Calculated properties

| formula | symmetry | system | theory | remark | ∫(ρ↑ − ρ↓) dV over the atom's Voronoi cell [electrons] |
|---|---|---|---|---|---|
| monoclinic HfO2 | P21/c | Ti on Hf's site next to Y on Hf's site, charge 0, spin 1/2, about C1 symmetry, nucleus: Y with 7 O at 2.15 to 2.46 Å, part of the defect, 4.54 Å from the atom with the most spin | PBEsol on HSE06 geometries | a lower, rearranged state exists | 0.006 |